DFT results

| formula | symmetry | system | functional | ionization potential [eV] |
|---|---|---|---|---|
| orthorhombic zirconia (ZrO2) | Pnma, No. 62 | (001) slab, 14.5 Å thick film | DFT-PBEsol | 6.20 |